Q: What does r2SCAN molecular dynamics give for the recoil ejection of SiF from the surface of Si(100)-(2×1), with one H on each dimer atom, then modified (H replaced by F: 1.7 per nm²) (kick along the outward normal to the group SiF as a whole, which has 3 Si-Si bonds to the surface and whose Si lies 1.51 Å below the highest atom, 1.18 nm² cell at 0 K, one trajectory after a recoil of 8.683 eV)?
A: The net restoring force F acting on the recoiling SiF at 8.8 fs is 3.47 eV/Å, the net restoring force F acting on the recoiling SiF at 19.3 fs is 4.61 eV/Å, the net restoring force F acting on the recoiling SiF at 29.8 fs is 2.83 eV/Å, the net restoring force F acting on the recoiling SiF at 44.8 fs is 1.32 eV/Å, the net restoring force F acting on the recoiling SiF at 61.3 fs is 1.17 eV/Å and the net restoring force F acting on the recoiling SiF at 79.3 fs is 1.10 eV/Å.